Simulation summary

Task: estimate the DFT (LDA) result for Mg2SnGeO6 in R3 (remark: doubtful: it includes the strain energy of another functional's geometry).
Answer: mixing enthalpy with respect to R32 MgGeO3 and R32 MgSnO3 -1.271 meV/atom